Calculated properties

RPBE ΔSCF on r2SCAN+rVV10 geometries run on clean NiSi(010) (Pnma setting, b the shortest axis), O atom (bonded to C; O-C 1.19 Å; one of 2 alike) of intact adsorbed dicobalt hexacarbonyl tert-butylacetylene, areal coverage of 0.44 per square nanometer (remark: not checked against measurements; the thin slab distorts; the surface is metastable, as it has a lower form; partly dissociated, with a bond stretched by over 18%; a bond of the surface opens) finished: ΔEB(O 1s) + Φ(adsorbate-free surface), relative to gaseous Co2(CO)6(HC≡CtBu), O bonded to C = -4.00 eV
HSE06 ΔSCF on r2SCAN geometries run on monoclinic gallium sesquioxide, tin–lithium complex (Sn_Ga–Li_Ga), charge -1, on the Ga site with 6 O at 1.94 to 2.07 Å, atom: O with 1 Ga at 1.80 Å, 1 Sn at 1.97 Å and 1 Li at 2.07 Å, 2.0 Å from the defect (remark: such values missed their lab check) finished: oxygen 1s core-electron binding energy minus its value at the same site in the defect-free lattice = -0.80 eV, ΔEB(O 1s) relative to the perfect-crystal O site average = -1.03 eV
HSE06 ΔSCF on HSE06+D3(BJ) geometries run on amorphous Al2O3 on monolayer WSe2, O atom (bonded to 1 H at 0.97 Å and 2 Al at 1.78 to 2.04 Å; 0.0 Å from the defect's centre; 1.7 Å into the amorphous Al2O3 from the interface) at an O dangling bond (backed by one Al) (charge -1; 1.7 Å into the amorphous Al2O3 from the interface) in a stack (remark: atoms' shifts narrowly missed their lab check; one small model of the interface; includes a wider rearrangement of the stack; a bond of the stack has broken; the defect has rebonded away from its first site) finished: core-level shift (CLS) of O 1s from its mean binding energy inside the pristine (defect-free) amorphous Al2O3 = 0.02 eV
r2SCAN ΔSCF run on monoclinic hafnium(IV) oxide [P2_1/c], niobium–aluminum complex (Nb_Hf–Al_Hf), charge 0, atom: O with 1 Al at 2.02 Å, 1 Nb at 2.05 Å and 1 Hf at 2.13 Å, 2.0 Å from the defect (remark: such values missed their lab check) finished: oxygen 1s core-electron binding energy minus its value at the same site in the defect-free lattice = -0.03 eV, ΔEB(O 1s) relative to the perfect-crystal O site average = -0.27 eV, initial-state O 1s binding-energy shift with respect to the corresponding site in the pristine crystal = 0.20 eV, final-state term of the O 1s CLS (referenced to the equivalent site in the defect-free bulk) = -0.23 eV
PBEsol ΔSCF on HSE06 geometries run on amorphous Al2O3 on amorphous InGaZnO4, O atom (bonded to 1 Al at 1.76 Å and 2 In at 2.05 to 2.16 Å; 4.2 Å from the defect's centre; 2.0 Å into the amorphous InGaZnO4 from the interface) at an O vacancy with added 2 Cl (charge 0; 0.9 Å into the amorphous InGaZnO4 from the interface) in a stack (remark: atoms' shifts narrowly missed their lab check; one small model of the interface; includes a wider rearrangement of the stack) finished: core-level shift (CLS) of O 1s from its mean binding energy inside the pristine (defect-free) amorphous InGaZnO4 = -0.59 eV, initial-state contribution to the O 1s core-level shift relative to the mean line position inside defect-free amorphous InGaZnO4 = -1.03 eV, core-hole relaxation contribution to the O 1s chemical shift vs. the defect-free a-InGaZnO4 interior average = 0.44 eV
LAK ΔSCF on r2SCAN geometries run on a-InZnO (In:Zn = 1:2), O atom (of a hydroxyl; neighbours In at 2.18 Å (which has 6 O), In at 2.19 Å (6 O); H at 0.967 Å; 0.97 Å from the defect) at an O vacancy holding two H (charge +2; as one H on metal and a hydroxyl; the missing O was bonded to 2 In and 2 Zn; nearest metals Zn at 1.9 Å, In at 2.4 Å, Zn at 2.7 Å, In at 2.7 Å and Zn at 3.1 Å) (remark: a learned potential made the glass; without the cell's charged background, about 0.2 eV higher per unit of positive charge) finished: core-electron binding energy shift ΔCEBE of O 1s from the O mean in the defect-free film = 1.71 eV
PBEsol ΔSCF on HSE06 geometries run on SiO2 on GaN(1-100), O atom (bonded to 1 Si at 1.58 Å and 1 Ga at 1.79 Å with an angle of 124°; 4.6 Å from the defect's centre; 0.6 Å into the amorphous SiO2 from the interface) at an O vacancy (charge 0; 1.4 Å into the amorphous SiO2 from the interface) in a stack (remark: atoms' shifts narrowly missed their lab check; one small model of the interface) finished: XPS binding-energy shift of O 1s from the same atom's defect-free value = -0.07 eV, initial-state term of ΔEB(O 1s) relative to the same atom in the defect-free model = -0.05 eV, O 1s chemical shift due to final-state effects, relative to the same atom in the defect-free system = -0.02 eV
LAK ΔSCF on r2SCAN geometries run on non-crystalline In–Ga–Zn oxide with [In]:[Ga]:[Zn] = 5:1:3, O atom (neighbours Zn at 1.90 Å (which has 4 O), Zn at 2.01 Å (4 O), Zn at 2.03 Å (4 O), In at 2.29 Å (5 O); 3.36 Å from the defect) at an O vacancy (charge +2; the missing O was bonded to 2 In and 2 Zn; nearest metals In at 2.1 Å, Zn at 2.4 Å, In at 2.6 Å, Zn at 2.8 Å and Zn at 2.8 Å) (remark: not checked against measurements; a learned potential made the glass; includes a lasting rearrangement of the glass; without the cell's charged background, about 0.2 eV higher per unit of positive charge) finished: core-electron binding energy shift ΔCEBE of O 1s from the O mean in the defect-free film = -0.30 eV
r2SCAN ΔSCF run on non-crystalline In–Ga–Zn oxide with [In]:[Ga]:[Zn] = 1:4:1, O atom (neighbours Zn at 1.88 Å (which has 4 O), Ga at 1.88 Å (4 O), Ga at 1.90 Å (5 O); 2.03 Å from the defect) at an O vacancy (charge +2; the missing O was bonded to 1 In, 2 Ga and 1 Zn; nearest metals Ga at 1.9 Å, Zn at 2.2 Å, In at 2.3 Å, Ga at 2.4 Å and Ga at 3.5 Å) (remark: not checked against measurements; a learned potential made the glass; includes a lasting rearrangement of the glass; without the cell's charged background, about 0.2 eV higher per unit of positive charge) finished: core-electron binding energy shift ΔCEBE of O 1s from the O mean in the defect-free film = 0.22 eV
HSE06 ΔSCF on r2SCAN geometries run on a-InZnO (In:Zn = 1:3), O atom (of those within 4 Å) whose 1s level changes most at an O vacancy holding one H (charge -1; with two electrons trapped on metals) (remark: not checked against measurements; a learned potential made the glass; without the cell's charged background, about 0.2 eV higher per unit of positive charge; most sites may ionize in a larger cell; some sites aren't minima in HSE06; some sites include a lasting rearrangement of the glass; most sites are probably less stable than at charge +1) finished: O 1s BE shift vs. the defect-free film's O mean (average of the 3 sites with 3 Zn as bonded neighbors) = -0.80 eV, O 1s BE shift vs. the defect-free film's O mean (average of the 5 sites with 4 Zn as bonded neighbors) = -0.27 eV
HSE06 ΔSCF run on Al2O3 film on a cation-terminated (001) In0.5Ga0.5As substrate, O atom (bonded to 3 Al at 1.70 to 1.93 Å; 5.0 Å from the defect's centre; 5.2 Å into the amorphous Al2O3 from the interface) at an O vacancy (charge 0; 0.8 Å into the amorphous Al2O3 from the interface) in a stack (remark: atoms' shifts narrowly missed their lab check; one small model of the interface; the alloy is an ordered stand-in; atoms move off their sites) finished: XPS binding-energy shift of O 1s from the same atom's defect-free value = -0.10 eV
HSE06 ΔSCF on r2SCAN+rVV10 geometries run on (2×1)-reconstructed Ge(100) surface with one Ge–OH and one Ge–H per dimer, all Ge–OH on the same side of the row, O atom (in C5H2F6O2; bonded to H and C; accepting an H bond from O, donating an H bond to O) of reacted hexafluoroacetylacetone (enol) (turned into C5H3F6O3 (with OH from the slab, on Ge)), areal coverage of 0.78 per square nanometer (remark: not checked against measurements; other products may be lower) finished: O 1s CLS relative to the O bonded to H and C in gas-phase hexafluoroacetylacetone (Hhfac) = -2.10 eV
HSE06 ΔSCF on r2SCAN geometries run on hafnon (hafnium(IV) silicate), silicon–boron complex (Si_Hf–B_Si), charge -1, atom: O with 1 B at 1.45 Å and 2 Hf at 2.11 to 2.19 Å, 1.4 Å from the defect (remark: such values missed their lab check) finished: O 1s binding energy shift with respect to the pristine bulk = -0.75 eV
HSE06 ΔSCF run on Al2O3-covered GaN(0001), O atom (bonded to 3 Al at 1.77 to 1.99 Å; 2.5 Å from the defect's centre; 4.2 Å into the amorphous Al2O3 from the interface at the N face (000-1) of GaN) at interstitial H (charge -1; 4.2 Å into the amorphous Al2O3 from the interface at the Ga face (0001) of GaN) in a stack (remark: atoms' shifts narrowly missed their lab check; one small model of the interface; the glass has partly ordered) finished: core-level shift (CLS) of O 1s from its mean binding energy inside the pristine (defect-free) amorphous Al2O3 = -1.07 eV
PBEsol ΔSCF on r2SCAN+rVV10 geometries run on dehydrated a-SiO2 (strained, exposed Si sites, 1.4 free OH nm⁻²), O atom (bonded to C and Si; one of 2 alike) of intact adsorbed SiPh(OMe)3, areal coverage of 0.69 per square nanometer (remark: not checked against measurements; one small patch, and a learned potential made the glass; the surface is metastable, as it has a lower form; at best metastable, as a reacted form is lower) finished: core-level O 1s binding-energy shift (relative to O bonded to C and Si in gaseous SiPh(OMe)3) = 0.97 eV
HSE06 ΔSCF run on all-amorphous Al2O3-on-InGaZn4O7 stack, O atom (bonded to 3 Al at 1.73 to 1.96 Å; 5.4 Å into the amorphous Al2O3 from the interface) in a stack (remark: atoms' shifts narrowly missed their lab check; one small model of the interface) finished: O 1s XPS peak shift towards higher binding energy from the average position inside the amorphous Al2O3 = 0.08 eV